First-principles data

[rVV10] At2Cl (C2): formation energy from the elements = -0.41 eV atom⁻¹
[HSE06] La3 O1 Sn1 (Pm-3m, No. 221), +0.8% biaxial strain parallel to (001): lowest Γ-point phonon frequency excluding acoustic modes (imaginary reported as negative) = 90.10 cm^-1
[PBEsol] Rh1 Sc1 Ti1 (P4/nmm, No. 129): lowest Γ-point phonon frequency excluding acoustic modes (imaginary reported as negative) = 76.20 cm^-1
[PBEsol+D3] F1 K2 O3 Sb1 (I4mm, No. 107): formation energy from the elements = -2.01 eV atom⁻¹
[PBEsol] Ag2 Au4 Y1 (I4/mmm, No. 139): volume = 18.7 Å³ per atom
[PBEsol] MgZnSi2N4 (I-4): formation energy from the elements = -1.11 eV atom⁻¹
[WC] Ca2 F1 Sb1 (Pmmn, No. 59): formation energy from the elements = -2.21 eV atom⁻¹
[HSE06] F2 Mn2 O1 Sr2 Te2 (I4/mmm, No. 139), in the Sr2Mn2OSe2F2 lattice: total magnetic moment per atom = 0.00 Bohr magnetons per atom